Computed values

r²SCAN gives YPt$_{3}$Zn$_{2}$ in P6$_{3}$/mmc, #194 a reflectivity (450 nm) of 44 %, a reflectivity (550 nm) of 49 %, a reflectivity (633 nm) of 61 % and a reflectivity (650 nm) of 62 %.
r²SCAN predicts that Pd$_{8}$P in I4/mmm, #139 has a reflectivity (450 nm) of 63 %, a reflectivity (550 nm) of 68 %, a reflectivity (633 nm) of 71 % and a reflectivity (650 nm) of 71 %.